crystal & symmetry & method & remark & result \\
\hline
BaMgCu2P2 & P-3m1 & HSE06 & - & shear modulus (VRH average) 40.60 GPa; Hill-averaged Young's modulus 103.1 GPa; C11 164.7 GPa; C12 45.15 GPa; C13 41.38 GPa; C33 103.9 GPa \\
InAl₃P₂SbAs & Amm2 & LDA & - & shear modulus (VRH average) 35.12 GPa; Hill-averaged Young's modulus 90.31 GPa; ω_max(Γ) of the simulation cell 395.6 cm⁻¹; formation energy referenced to the Amm2 phases of InAl₃P₂As₂ and InAl₃P₂Sb₂ 26.65 meV atom⁻¹; Poisson's ratio νH in the Hill approximation 0.286; HV (empirical estimate) 5.303 GPa \\
Cd3Zn2S4Te & R3m & PET-MAD-S 1.6 (machine-learned potential) & - & shear modulus (VRH average) 19.36 GPa; Hill-averaged Young's modulus 52.35 GPa; C11 88.56 GPa; C12 43.67 GPa; C13 40.63 GPa; C33 104.3 GPa \\
LiSc₂TaO₆ & R3 & MACE-MPA-0 (machine-learned potential) & - & shear modulus (VRH average) 60.97 GPa; Hill-averaged Young's modulus 150.7 GPa; C11 216.6 GPa; C12 82.30 GPa; C13 34.12 GPa; C33 149.8 GPa \\
half-Heusler ZrPdGe & - & PET-OMat-S (machine-learned potential) & - & shear modulus (VRH average) 50.36 GPa; Hill-averaged Young's modulus 133.1 GPa; C11 171.9 GPa; C12 101.0 GPa; C44 63.69 GPa; Poisson's ratio νH in the Hill approximation 0.322 \\
BaPbPtO₃ & C2/m & PBEsol & - & shear modulus (VRH average) 34.11 GPa; Hill-averaged Young's modulus 90.81 GPa; ω_max(Γ) of the simulation cell 600.5 cm⁻¹; Poisson's ratio νH in the Hill approximation 0.331; isotropic aggregate VP 3.700 km s⁻¹; transverse sound velocity vt of the polycrystalline aggregate 1.858 km s⁻¹ \\
Ca₄TaNbAs₆ & C2 & PET-OMat-S (machine-learned potential) & - & shear modulus (VRH average) 14.75 GPa; Hill-averaged Young's modulus 40.23 GPa; Poisson's ratio νH in the Hill approximation 0.364; isotropic aggregate VP 4.011 km s⁻¹; transverse sound velocity vt of the polycrystalline aggregate 1.856 km s⁻¹; Debye temperature derived from elastic moduli 203.6 K \\
Rb2KPdF6 & I4/m & PET-MAD-S 1.6 (machine-learned potential) & - & shear modulus (VRH average) 14.82 GPa; Hill-averaged Young's modulus 39.41 GPa; C11 54.02 GPa; C12 29.69 GPa; C13 25.82 GPa; C33 79.93 GPa \\
PtNi2Pb & I-4m2 & MACE-MPA-0 (machine-learned potential) & - & shear modulus (VRH average) 28.20 GPa; Hill-averaged Young's modulus 79.38 GPa; C11 167.7 GPa; C12 138.3 GPa; C13 122.5 GPa; C33 183.2 GPa \\
LiCuH & P4/mmm & PET-OMat-S (machine-learned potential) & doubtful: it relaxed to a cell whose proportions differ from the given one's by over 8% & shear modulus (VRH average) 29.69 GPa; Hill-averaged Young's modulus 77.69 GPa; C11 113.8 GPa; C12 84.78 GPa; C13 42.40 GPa; C33 76.33 GPa \\
Mo₆Mn₄CoPd & I4/mmm & PET-OMat-S (machine-learned potential) & - & shear modulus (VRH average) 73.28 GPa; Hill-averaged Young's modulus 199.2 GPa; C11 287.9 GPa; C12 209.3 GPa; C13 196.8 GPa; C33 351.8 GPa \\
Ti₄IrAu & P4/mmm & HSE06 & - & shear modulus (VRH average) 88.84 GPa; Hill-averaged Young's modulus 227.5 GPa; C11 315.3 GPa; C12 89.92 GPa; C13 139.3 GPa; C33 201.5 GPa \\
Mg₂BeSe₃ & Cc & MACE-MPA-0 (machine-learned potential) & - & shear modulus (VRH average) 25.19 GPa; Hill-averaged Young's modulus 65.45 GPa; Poisson's ratio νH in the Hill approximation 0.299; isotropic aggregate VP 5.044 km s⁻¹; transverse sound velocity vt of the polycrystalline aggregate 2.700 km s⁻¹; Debye temperature derived from elastic moduli 313.0 K \\
CuAgGa₂O₄ & P2/m & PBEsol & - & shear modulus (VRH average) 55.03 GPa; Hill-averaged Young's modulus 148.1 GPa; ω_max(Γ) of the simulation cell 677.1 cm⁻¹; formation energy referenced to the R3̄m phases of CuGaO₂ and AgGaO₂ 13.66 meV atom⁻¹; Poisson's ratio νH in the Hill approximation 0.346; isotropic aggregate VP 5.860 km s⁻¹ \\
Sc₂ZnC & P6₃/mmc & PET-OMat-S (machine-learned potential) & - & shear modulus (VRH average) 37.59 GPa; Hill-averaged Young's modulus 95.88 GPa; C11 151.1 GPa; C12 50.27 GPa; C13 33.84 GPa; C33 112.5 GPa \\
Sr2OTe & P4/nmm & PET-OMAD-S (machine-learned potential) & - & shear modulus (VRH average) 17.52 GPa; Hill-averaged Young's modulus 46.56 GPa; C11 68.95 GPa; C12 63.20 GPa; C13 14.37 GPa; C33 89.71 GPa \\